DFT results

1. C-type yttrium oxide, Hf replacing Y (HfY), charge 0, spin 1/2, on the Y site with 6 O at a mean 2.28 Å, about C1 symmetry, nucleus: Hf with 6 O at 2.06 to 2.14 Å, part of the defect, 3.5 Å from the atom with the most spin: DD-PBE0 on HSE06 geometries (remark: hardly checked against measurements for such a metal; the isotropic part lacks core polarization) isotropic ¹⁷⁷Hf hyperfine coupling a 16.0 MHz, axial ¹⁷⁷Hf hyperfine coupling b (A∥ = a + 2b) 0.23 MHz
2. monoclinic HfO2 (space group P21/c), Ti on Hf's site next to interstitial N, charge +2, spin 1/2, about C1 symmetry, nucleus: Hf with 7 O at 2.06 to 2.28 Å and 1 N at 2.43 Å, 2.43 Å from the atom with the most spin: PBEsol on HSE06 geometries (remark: the isotropic part lacks core polarization) isotropic ¹⁷⁷Hf hyperfine coupling a -6.07 MHz, axial ¹⁷⁷Hf hyperfine coupling b (A∥ = a + 2b) -0.44 MHz
3. HZO (HfZrO4) (space group Pc, #7), Fe replacing Hf (FeHf), polar orthorhombic phase, Hf and Zr in alternate (001) planes, charge +1, spin 5/2, about C1 symmetry, nucleus: Hf with 7 O at 2.02 to 2.29 Å, 4.07 Å from the atom with the most spin: DD-PBE0 on HSE06 geometries (remark: hardly checked against measurements for such a metal; a lower, rearranged state exists; the isotropic part lacks core polarization) isotropic ¹⁷⁷Hf hyperfine coupling a -2.65 MHz, axial ¹⁷⁷Hf hyperfine coupling b (A∥ = a + 2b) 0.06 MHz
4. α-quartz silica (space group P3221, #154), Li-Hf pair (Li_{i}–Hf_{Si}), charge 0, spin 1/2, about C2 symmetry, nucleus: Hf with 4 O at 1.94 to 2.05 Å, part of the defect and with the most spin: r2SCAN on HSE06 geometries (remark: hardly checked against measurements for such a metal; this charge is never the stable one; the orbital term is left out, and may be large; the isotropic part lacks core polarization) isotropic ¹⁷⁷Hf hyperfine coupling a 723 MHz, axial ¹⁷⁷Hf hyperfine coupling b (A∥ = a + 2b) 7.61 MHz
5. HfSiO4 (space group I41/amd), Y on Hf's site next to interstitial H, charge -1, spin 1/2, about C1 symmetry, nucleus: Hf with 8 O at 2.09 to 2.33 Å, 4.07 Å from the atom with the most spin: PBEsol on HSE06 geometries (remark: this charge is never the stable one; the isotropic part lacks core polarization) isotropic ¹⁷⁷Hf hyperfine coupling a 22.2 MHz, axial ¹⁷⁷Hf hyperfine coupling b (A∥ = a + 2b) 1.77 MHz
6. α-alumina (space group R-3c, #167), Hf-Ca pair (HfAl–CaAl), charge +2, spin 1, about C1 symmetry, nucleus: Hf with 6 O at 2.00 to 2.08 Å, part of the defect, 5.36 Å from the atom with the most spin: PBEsol on HSE06 geometries (remark: the isotropic part lacks core polarization) isotropic ¹⁷⁷Hf hyperfine coupling a -0.53 MHz, axial ¹⁷⁷Hf hyperfine coupling b (A∥ = a + 2b) 0.03 MHz
7. wurtzite AlN (space group P63mc), Ge on Al's site next to Hf on Al's site, charge +1, spin 1/2, about C1 symmetry, nucleus: Hf with 4 N at 2.02 to 2.08 Å, part of the defect, 2.89 Å from the atom with the most spin: r2SCAN on HSE06 geometries (remark: this charge is never the stable one; the isotropic part lacks core polarization) isotropic ¹⁷⁷Hf hyperfine coupling a 55.6 MHz, axial ¹⁷⁷Hf hyperfine coupling b (A∥ = a + 2b) 17.9 MHz
8. beta-Si3N4 (space group P63/m), Hf on Si's site next to O on N's site, charge 0, spin 1/2, on the N site with 3 Si at a mean 1.73 Å, about Cs symmetry, nucleus: Hf with 4 N at 1.99 to 2.61 Å and 1 O at 2.08 Å, part of the defect and with the most spin: r2SCAN on HSE06 geometries (remark: hardly checked against measurements for such a metal; this charge is never the stable one; the orbital term is left out, and may be large; the isotropic part lacks core polarization) isotropic ¹⁷⁷Hf hyperfine coupling a 6.03 MHz, axial ¹⁷⁷Hf hyperfine coupling b (A∥ = a + 2b) 10.8 MHz